DFT results

[DFT (r2SCAN)] trigonal ordered In0.25Ga0.75As0.625Sb0.375 (P3m1), S_As center (site 3 of 5), site fraction 1/15 (remark: doubtful: the moment doesn't fit the electron count, so bands are partly filled on this k-mesh): total spin magnetic moment of the cell = 0.572 μB, largest atomic spin magnetic moment = 0.048 μB